| compound | symmetry | functional | net magnetization [μ_B/atom] |
|---|---|---|---|
| CaSc2Se4 | Fd-3m | DFT (r2SCAN) | 0.00 |